DFT results

hexagonal MoSi2
functional: r2SCAN
a: 4.584 Å
c-axis lattice parameter: 6.577 Å
crystal density: 6.332 g/cm^3
average nearest-neighbor distance ⟨dNN⟩: 2.555 Å
average distance from Si to its 10 nearest neighbors: 2.611 Å
experimental value: a = 4.642, c = 6.529 Å (hexagonal C40, metastable phase), density 6.32 g/cm³ (β, CrSi2 type)

CsCl-type LaIn
functional: r2SCAN
a: 3.957 Å
crystal density: 6.801 g/cm^3
average nearest-neighbor distance ⟨dNN⟩: 3.427 Å
experimental value: a = 3.985 Å (CsCl type, 298 K)

In2CuGa3O6 [C2/m, No. 12]
functional: r2SCAN
a: 5.150 Å
cell length b: 8.894 Å
c-axis lattice parameter: 6.578 Å
crystal density: 6.826 g/cm^3
average nearest-neighbor distance ⟨dNN⟩: 2.011 Å
conventional-cell β: 105.0 degrees

CsHS [P21/m, No. 11]
functional: r2SCAN
a: 4.887 Å
cell length b: 5.385 Å
c-axis lattice parameter: 7.266 Å
crystal density: 2.950 g/cm^3
average nearest-neighbor distance ⟨dNN⟩: 1.971 Å
conventional-cell β: 102.2 degrees

SrCaSc2P2O2 [Pm]
functional: r2SCAN
a: 6.032 Å
cell length b: 4.414 Å
c-axis lattice parameter: 6.802 Å
crystal density: 2.857 g/cm^3
average nearest-neighbor distance ⟨dNN⟩: 2.252 Å
conventional-cell β: 90.90 degrees

TiNi2 [Cmcm], +2% uniaxial strain along [010]
functional: r2SCAN
a: 7.695 Å
cell length b: 4.548 Å
c-axis lattice parameter: 4.177 Å
crystal density: 7.509 g/cm^3
average nearest-neighbor distance ⟨dNN⟩: 2.458 Å
shortest center-to-vertex distance in the Ni coordination polyhedron: 2.458 Å

Ga7AlN5As3 [P3m1, No. 156], biaxially strained by -3% in the (0001) plane
functional: PBEsol
a: 6.752 Å
c-axis lattice parameter: 5.810 Å
crystal density: 5.862 g/cm^3
average nearest-neighbor distance ⟨dNN⟩: 2.023 Å
shortest center-to-vertex distance in the Al coordination polyhedron: 2.005 Å
maximum first-shell Al–neighbour separation r_max: 2.037 Å

Rb2LiRhBr6 [P-3m1, No. 164], under uniaxial strain of +2% in the [11-20] direction
functional: r2SCAN
a: 7.380 Å
c-axis lattice parameter: 6.422 Å
crystal density: 4.114 g/cm^3
average nearest-neighbor distance ⟨dNN⟩: 2.746 Å
shortest center-to-vertex distance in the Rb coordination polyhedron: 3.602 Å
maximum first-shell Rb–neighbour separation r_max: 3.767 Å

Cs2K2BeAs2 [R-3m, No. 166]
functional: r2SCAN
a: 5.815 Å
c-axis lattice parameter: 28.18 Å
crystal density: 3.036 g/cm^3
average nearest-neighbor distance ⟨dNN⟩: 2.938 Å

Si4C3Ge [P-43m, No. 215], at p = 3 GPa
functional: r2SCAN
a: 4.633 Å
crystal density: 3.691 g/cm^3
average nearest-neighbor distance ⟨dNN⟩: 1.983 Å
shortest center-to-vertex distance in the Ge coordination polyhedron: 2.185 Å
maximum first-shell Ge–neighbour separation r_max: 2.185 Å
volume change: -1.746 %

Ga2O3 [R3m], -0.5% biaxial strain in the (0001) plane
functional: r2SCAN
a: 3.135 Å
c-axis lattice parameter: 17.96 Å
crystal density: 6.105 g/cm^3
average nearest-neighbor distance ⟨dNN⟩: 1.942 Å
shortest center-to-vertex distance in the O coordination polyhedron: 1.811 Å
maximum first-shell O–neighbour separation r_max: 2.065 Å
experimental value: unstrained Ga2O3 (α, R-3c): density 6.48 g/cm³ (293 K)

Zn2SnTe2Se2 [P2, No. 3], at p = 2 GPa
functional: r2SCAN
a: 5.783 Å
cell length b: 5.730 Å
c-axis lattice parameter: 5.837 Å
crystal density: 5.692 g/cm^3
average nearest-neighbor distance ⟨dNN⟩: 2.517 Å
shortest center-to-vertex distance in the Se coordination polyhedron: 2.456 Å

W2Mo2SSe7 [P3m1, No. 156]
functional: r2SCAN+rVV10
a: 3.286 Å
c-axis lattice parameter: 26.08 Å
crystal density: 7.795 g/cm^3
average nearest-neighbor distance ⟨dNN⟩: 2.509 Å

IrOCl [P3m1, No. 156]
functional: HSE06+D3
a: 3.313 Å
c-axis lattice parameter: 4.649 Å
crystal density: 9.155 g/cm^3
average nearest-neighbor distance ⟨dNN⟩: 2.180 Å
average distance from O to its 3 nearest neighbors: 2.116 Å

Na2HfI6 [R-3]
functional: r2SCAN+D3(BJ)
a: 7.610 Å
c-axis lattice parameter: 20.31 Å
crystal density: 4.822 g/cm^3
average nearest-neighbor distance ⟨dNN⟩: 2.924 Å

Ga5AlP4Sb2 [Pmm2, No. 25], biaxially strained by +1.5% in the (001) plane
functional: HSE06
a: 4.078 Å
cell length b: 12.25 Å
c-axis lattice parameter: 5.614 Å
crystal density: 4.398 g/cm^3
average nearest-neighbor distance ⟨dNN⟩: 2.436 Å
shortest center-to-vertex distance in the Ga coordination polyhedron: 2.374 Å

Pb2Sb2O4BrCl [Amm2, No. 38], under uniaxial strain of +1.6% in the [001] direction
functional: r2SCAN
a: 5.468 Å
cell length b: 5.647 Å
c-axis lattice parameter: 12.82 Å
crystal density: 7.025 g/cm^3
average nearest-neighbor distance ⟨dNN⟩: 2.409 Å
shortest center-to-vertex distance in the Cl coordination polyhedron: 3.175 Å

hcp Ru [P63/mmc, No. 194], under uniaxial strain of +1% in the [1-100] direction
functional: r2SCAN
a: 2.720 Å
c-axis lattice parameter: 4.259 Å
crystal density: 12.38 g/cm^3
average nearest-neighbor distance ⟨dNN⟩: 2.642 Å
shortest center-to-vertex distance in the Ru coordination polyhedron: 2.642 Å
maximum first-shell Ru–neighbour separation r_max: 2.720 Å
experimental value: unstrained Ru (hcp, P63/mmc): a = 2.706, c = 4.282 Å; unstrained Ru (hexagonal, P63/mmc): density 12.3 g/cm³ (298 K)

Mg2HgZn2Se5 [R3m], +2% uniaxial strain along [11-20]
functional: HSE06
a: 4.157 Å
c-axis lattice parameter: 51.06 Å
crystal density: 4.981 g/cm^3
average nearest-neighbor distance ⟨dNN⟩: 2.530 Å
shortest center-to-vertex distance in the Se coordination polyhedron: 2.468 Å
maximum first-shell Se–neighbour separation r_max: 2.648 Å

wurtzite AlN [P63mc]
functional: r2SCAN
a: 3.107 Å
c-axis lattice parameter: 4.979 Å
crystal density: 3.271 g/cm^3
average nearest-neighbor distance ⟨dNN⟩: 1.888 Å
minimum Al–neighbor distance d_min: 1.888 Å
experimental value: a = 3.114, c = 4.986 Å (2H), density 3.26 g/cm³ (wurtzite, 300 K)

Y6TeO12 [R-3]
functional: PBEsol
a: 9.733 Å
c-axis lattice parameter: 9.292 Å
crystal density: 5.574 g/cm^3
average nearest-neighbor distance ⟨dNN⟩: 2.098 Å

ZnHf2In3 [P2/m, No. 10]
functional: r2SCAN
a: 4.243 Å
cell length b: 4.354 Å
c-axis lattice parameter: 6.947 Å
crystal density: 10.42 g/cm^3
average nearest-neighbor distance ⟨dNN⟩: 2.992 Å
average distance from Zn to its 12 nearest neighbors: 3.048 Å

YSeF [P-6m2, No. 187]
functional: r2SCAN
a: 3.975 Å
c-axis lattice parameter: 4.004 Å
crystal density: 5.665 g/cm^3
average nearest-neighbor distance ⟨dNN⟩: 2.545 Å

Al2O3 [R3m, No. 160], biaxially strained by -1.5% in the (0001) plane
functional: r2SCAN
a: 2.957 Å
c-axis lattice parameter: 17.44 Å
crystal density: 3.844 g/cm^3
average nearest-neighbor distance ⟨dNN⟩: 1.849 Å
shortest center-to-vertex distance in the Al coordination polyhedron: 1.708 Å
maximum first-shell Al–neighbour separation r_max: 1.970 Å
experimental value: unstrained Al2O3 (α (corundum), R-3c): density 3.96 g/cm³ (ceramic, 99.9% pure)